Ta₂CN (Pmmn)
functional: revTPSS
theoretical band gap: 0.00 eV